Computed values

Formula; Space group; Theory; Bulk elastic modulus [GPa]
Zr4Ir2N; Fd-3m; r2SCAN meta-GGA; 196
Ca2 Se3 Y1; P-3m1, no. 164; r²SCAN+rVV10; 64
K2LiCuF6; Fm-3m; r²SCAN+U; 56
Al8 As7 Bi1; F-43m, no. 216; r2SCAN meta-GGA; 70
Ta3AlC2 MAX phase; -; r2SCAN meta-GGA; 238
Cl1 Cr1 Se1; Pmmn, no. 59; r²SCAN+rVV10; 36
Mn1 Nb1 Pd6; P4/mmm, no. 123; r2SCAN meta-GGA; 183
Cl3 Li1 Mn1; R-3, no. 148; r2SCAN meta-GGA; 34
Sn4 Tc1 Zn1; I4/mcm, no. 140; r2SCAN meta-GGA; 93
O4 Ru1 Ti1; Cmmm, no. 65; r2SCAN meta-GGA; 252
Au3 Pd5; C222, no. 21; r2SCAN meta-GGA; 172
Ba2GeTe2Se2; P21/m; r²SCAN+rVV10; 30